DFT results

We ran r2SCAN meta-GGA on tetragonal CoNi3Ga4Ge4 (cobalt nickel gallium germanide) (space group I-42m) and found that its V/N is 14.4 Å3/atom.